Q: What does HSE06 give for a N dopant on an O site in a-SrTiO (atomic ratio Sr:Ti:O = 20:20:60) (remark: this method missed its lab check; a learned potential made the glass)?
A: The std. dev. over sites, vertical level vs. VBM, 0 → -1 is 0.29 eV and the std. dev. over sites, vertical level vs. VBM, -1 → 0 is 0.43 eV.

Task: estimate the HSE06 result for a Fe dopant on a Si site in a-Si3N4 (remark: this method missed its lab check in oxides; a learned potential made the glass; only 2 of 6 sites gave a value).
Answer: std. dev. over sites, vertical level vs. VBM, +1 → 0 0.59 eV and std. dev. over sites, vertical level vs. VBM, -3 → -2 0.13 eV